Ta_Zr in hafnium zirconate (HfZrO4) (P21, no. 4) (chemically ordered alloy) was studied in r2SCAN, where its nearest-neighbor Ta-O distance (charge state -3) equals 2.02 Å and its Ta off-site displacement, q = -3 equals 0.79 Å.
Ta_Zr in zirconium(IV) silicate (ZrSiO4) (I41/amd, no. 141) was studied in HSE06, where its nearest-neighbor Ta-O distance (charge state +1) equals 2.05 Å, its Ta off-site displacement, q = +1 equals 0.00 Å, its nearest-neighbor Ta-O distance (charge state 0) equals 2.13 Å, its Ta off-site displacement, q = 0 equals 0.00 Å, its nearest-neighbor Ta-O distance (charge state -1) equals 2.12 Å and its Ta off-site displacement, q = -1 equals 0.19 Å.
Within HSE06, Ta_Zn in MgZnO2 (Pmc21, no. 26) (chemically ordered alloy) (remark: this charge state isn't settled) is found to have a nearest-neighbor Ta-O distance (charge state +3) of 1.88 Å, a Ta off-site displacement, q = +3 of 0.25 Å, a nearest-neighbor Ta-O distance (charge state +2) of 1.88 Å, a Ta off-site displacement, q = +2 of 0.24 Å, a nearest-neighbor Ta-O distance (charge state +1) of 1.86 Å and a Ta off-site displacement, q = +1 of 0.18 Å.